compound; symmetry; system; method; remark; result
Cd4HgMg2Se7; #160; neutral Hg(Mg) (site 2 of 2), 42-atom cell; PBEsol; -; "computed widest gap near the Fermi level 0.241 eV; computed gap between filled and empty levels 0.241 eV"
Bi4MgO8; #2; F(O) (next to 3 Bi), 1 in 16; PBEsol+D3(BJ); doubtful: the moment doesn't fit the electron count, so bands are partly filled on this k-mesh; "net spin moment of the cell 0.666 μB; largest spin moment on one atom 0.107 μB"
CaPd6Sn6; #12; In(Sn) (site 2 of 3), 1 in 12; HSE06; -; substitution energy -0.2 eV
AlIn3N2P2; #38; neutral V(N) (next to 4 In), 32-atom cell; r2SCAN+D3(BJ); -; computed gap between filled and empty levels 0.000 eV